Calculated properties

trigonal Hg$_{2}$CoPd$_{3}$Se$_{6}$ (space group P$\bar{3}$m1, No. 164) by DFT (r2SCAN) → V/N 20.5 Å3/atom
Ag2VO4 (space group C2/m) by DFT (r2SCAN) → optical dielectric constant calculated with r2SCAN 9.70